Computed values

Calculations on hydrogen interstitial (H_i) in amorphous InGaZnO4 (mean over sites) with HSE06 (relaxed in HSE06) (remark: a learned potential made the glass; not checked against measurements; the RPA puts such levels lower in energy) yield a transition level below conduction band (+1/-1, counting only the hydride at -1) of -0.86 eV.